Computed values

Li8Hf7N12 (space group C2/m) was studied in DFT-r2SCAN, where its volume equals 10.5 Å³/atom. Within DFT-r2SCAN, ScAlB2O6 (space group C2/c) is found to have a volume of 8.1 Å³/atom. potassium auride (space group P213) was studied in DFT-r2SCAN, where its volume equals 31.5 Å³/atom. K3IrSn12 (space group Fm-3) was studied in r2SCAN+rVV10, where its volume equals 34.5 Å³/atom. Sr4TaO6 (space group R-3c) was studied in DFT-r2SCAN, where its volume equals 15.4 Å³/atom. InAl3N4 (space group P-43m) was studied in DFT-r2SCAN, where its volume equals 11.6 Å³/atom. NaScHfSe4 (space group P21/m) was studied in DFT-r2SCAN, where its volume equals 26.4 Å³/atom. BaNi2P4 (space group Fddd) was studied in DFT-r2SCAN, where its volume equals 17.4 Å³/atom. Within r2SCAN+rVV10, Ag7Hg4AlSn3TcTe8Se8 (space group P1) is found to have a volume of 29.7 Å³/atom. RhZnSb (space group R-3m) was studied in r2SCAN+rVV10, where its volume equals 18.1 Å³/atom. Within DFT-HSE06, AgScHfSe2S2 (space group P4122) is found to have a volume of 23.6 Å³/atom. CaMgCd2S4 (space group Pc) was studied in DFT-HSE06, where its volume equals 26.0 Å³/atom. Within r2SCAN+rVV10, In4Sb3Se (space group I-42m) is found to have a volume of 34.5 Å³/atom. Ca4Nb2O9 (space group P-3c1) (no spin) was studied in DFT-r2SCAN, where its volume equals 13.4 Å³/atom.